Calculated properties

LaPt<sub>5</sub> contact on Ge(100)
functional: r2SCAN meta-GGA
interfacial energy γ: 0.07 J/m2

Pnma Sr<sub>2</sub>Sn(001) covered by P-6m2 NbN(10-11)
functional: r2SCAN+rVV10
remark: this method failed a lab check: work of separation
separation work: 1.57 J/m2

Fd-3m Ge(110) covered by F-43m ZnSe(110), fit 2
functional: r2SCAN+rVV10 with HSE06 band edges
remark: this method missed its lab check
VBO (film − the substrate): -1.60 eV
CBO (film − the substrate): 0.07 eV
experimental value: the interface of Ge with ZnSe: valence band offset = 1.41 eV (Ge's edge is the higher), conduction band offset = 0.51 eV (in size, average value, amorphous and crystalline Ge, photoemission)

Sn_Si at the Ti<sub>5</sub>Si<sub>3</sub>(10-11)/Si(001) interface, 1.69·10¹⁴ at./cm²
functional: HSE06 hybrid DFT
remark: another sort of site lies lower; the contact is strongly strained; an idealized interface; the same calculation in r2SCAN failed its lab check
energy difference ΔE for Si-site substitution in bulk-like Si, measured from the main interface site: 0.42 eV
substitutional impurity energy in the third atomic plane of silicon, referenced to the principal interface site: 0.00 eV
relative energy E<sub>rel</sub> on a lattice site in the 1st atomic plane of Si (main interface site taken as zero): 0.11 eV
E<sub>rel</sub> (Si site, Ti<sub>5</sub>Si<sub>3</sub> interior, main interface site = 0): 1.46 eV

interface between Ag(111) and ZnO(10−10) (wurtzite type)
functional: r2SCAN+rVV10
interfacial distance: 2.28 Å

YGa contact on SiGe(110)
functional: r2SCAN with HSE06 band edges
remark: this method failed its lab check
n-SBH: 0.65 eV
p-SBH: 0.38 eV

Pmc2<sub>1</sub> InGaN<sub>2</sub>(010) [wurtzite (10-10)] covered by I4/mmm MoSi<sub>2</sub>(001)
functional: r2SCAN+rVV10
minimum atom–atom distance between film and substrate: 1.73 Å
interfacial dipole: 0.70 eV

CuSe<sub>2</sub> contact on Si(110)
functional: r2SCAN meta-GGA
interfacial energy γ: 0.13 J/m2